First-principles data

* AlN [P63mc, #186], primary N recoil, wurtzite, PKA bonded to 4 Al, 192-atom supercell at 0 K, recoil direction [0.45 -1 0.55 0.56], 32° from the direction to a bonded neighbor, impact parameter 1.0 Å with the Al atom 1.6 Å ahead: r2SCAN molecular dynamics farthest excursion of the struck atom (after a recoil of 11.9 eV) 1.17 Å, farthest excursion of the struck atom (after a recoil of 17.2 eV) 1.72 Å, farthest excursion of the struck atom (after a recoil of 20.6 eV) 2.43 Å, farthest excursion of the struck atom (after a recoil of 22.6 eV) 3.96 Å, farthest excursion of the struck atom (after a recoil of 24.8 eV) 4.15 Å